Computed values

According to DFT (r2SCAN), CdY₂Ag in #123 has a density of states within about 0.2 eV of the Fermi level of 0.747 states/eV per atom and a mean Fermi velocity of 3.761 10⁵ m/s.

At the r²SCAN+D3(BJ) level, 1T-VSe2 in P-3m1 (-0.8% biaxial strain in the (0001) plane) shows a density of states within about 0.2 eV of the Fermi level of 0.515 states/eV per atom, a mean Fermi velocity of 1.827 10⁵ m/s, a spin polarisation near the Fermi level of 81.34 %, a largest spin moment on one atom of 1.287 μB, an energy relative to the unstrained cell of 1.156 meV/atom and a mean in-plane stress, positive in tension of -1.155 GPa.

At the HISS+SOC level, Ta₃In in #123 (-1.2% biaxial strain in the (100) plane) shows a density of states within about 0.2 eV of the Fermi level of 0.470 states/eV per atom, a mean Fermi velocity of 4.072 10⁵ m/s, an energy relative to the unstrained cell of 3.982 meV/atom and a mean in-plane stress, positive in tension of -2.948 GPa.

At the DFT (PBEsol) level, Ti₂CO in #160 shows a density of states within about 0.2 eV of the Fermi level of 0.213 states/eV per atom, a mean Fermi velocity of 2.896 10⁵ m/s, a shear modulus (Hill average) of 151.7 GPa, a Young's modulus (Hill average) of 376.2 GPa, an elastic constant C11 of 471.7 GPa and an elastic constant C12 of 119.6 GPa.

At the DFT (PBEsol) level, Ni₂Ag₂SnSb in #99 (on the lattice of Ag2Au2SnSb) shows a density of states within about 0.2 eV of the Fermi level of 0.612 states/eV per atom.

At the LAK level, WNi in P4/mmm shows a density of states within about 0.2 eV of the Fermi level of 0.868 states/eV per atom and a mean Fermi velocity of 3.971 10⁵ m/s.

According to hybrid DFT (HSE06), AuAg3 in I4/mmm (-1% biaxial strain in the (001) plane) has a density of states within about 0.2 eV of the Fermi level of 0.224 states/eV per atom, a mean Fermi velocity of 15.02 10⁵ m/s, an energy relative to the unstrained cell of 0.856 meV/atom and a mean in-plane stress, positive in tension of -0.910 GPa.

According to WC, PdIn₃Zn₄ in #123 has a density of states within about 0.2 eV of the Fermi level of 0.328 states/eV per atom.

At the DFT (PBEsol) level, TiAg₅ in #123 shows a density of states within about 0.2 eV of the Fermi level of 0.689 states/eV per atom.

According to optB86b-vdW, infinite-layer CaCuO₂ (+0.8% biaxial strain in the (110) plane) has a density of states within about 0.2 eV of the Fermi level of 0.180 states/eV per atom, a mean Fermi velocity of 6.591 10⁵ m/s, an energy relative to the unstrained cell of 1.074 meV/atom and a mean in-plane stress, positive in tension of 2.105 GPa.

According to mBEEF, Co₂NiAl in #123 (-1% uniaxial strain along [110]) has a density of states within about 0.2 eV of the Fermi level of 0.470 states/eV per atom, a mean Fermi velocity of 3.069 10⁵ m/s, a spin polarisation near the Fermi level of -54.04 %, a largest spin moment on one atom of 1.597 μB, an energy relative to the unstrained cell of 1.324 meV/atom and a uniaxial stress, positive in tension of -3.851 GPa.

At the rSCAN level, ordered Hf₀.₂₅Zr₀.₇₅C in #221 shows a density of states within about 0.2 eV of the Fermi level of 0.124 states/eV per atom.